[rVV10] C14H14N4O4 in P-1, at 1 GPa (remark: doubtful): electron effective mass m* = 2.98 mₑ
[r2SCAN meta-GGA] Pt-Al compound Pt₈Al in I4/mmm, uniaxial [001] strain of -3%: DOS near EF (about ±0.2 eV) = 0.869 states/eV per atom, total energy per atom referenced to zero strain = 5.509 meV atom⁻¹, uniaxial stress (tension positive) = -3.717 GPa